DFT results

We ran HSE06 on Lu4NiGa12 [No. 229] (r2SCAN structure) and found that its average Fermi velocity is 7.80 ×10⁵ m/s.

We ran r2SCAN with spin–orbit coupling on SrPdTl2 [No. 63] (r2SCAN structure, axes a < c < b) and found that its average Fermi velocity is 5.98 ×10⁵ m/s.

When D022 TaPd3 [No. 139] (r2SCAN structure) is calculated with r²SCAN, the average Fermi velocity is 6.34 ×10⁵ m/s.

We ran LAK on SrPd5 [No. 191] (r2SCAN structure) and found that its average Fermi velocity is 4.58 ×10⁵ m/s.

When orthorhombic molybdenum digermanide (r2SCAN structure, axes b < a < c) is calculated with LAK, the average Fermi velocity is 3.56 ×10⁵ m/s.

When KIn4 [No. 139] (r2SCAN structure) is calculated with r2SCAN with spin–orbit coupling, the average Fermi velocity is 9.99 ×10⁵ m/s.

We ran LAK on Pd3Be [No. 63] (r2SCAN structure, axes a < c < b) and found that its average Fermi velocity is 7.50 ×10⁵ m/s.

When Sr3Ag2 [R-3] (r2SCAN structure) is calculated with r²SCAN, the average Fermi velocity is 3.92 ×10⁵ m/s.

We ran PBEsol on CsCl-type RhIn (r2SCAN structure) (remark: the lattice has imaginary phonons at 295 K in one or more functionals) and found that its average Fermi velocity is 6.51 ×10⁵ m/s.

When Ti2Rh [I4/mmm] (r2SCAN structure) is calculated with LAK, the average Fermi velocity is 4.98 ×10⁵ m/s.

We ran LAK on Ca2MgPt2 [No. 71] (r2SCAN structure, axes a < b < c) and found that its average Fermi velocity is 7.70 ×10⁵ m/s.

We ran r²SCAN on Li2CuSn [No. 216] (r2SCAN structure) and found that its average Fermi velocity is 10.6 ×10⁵ m/s.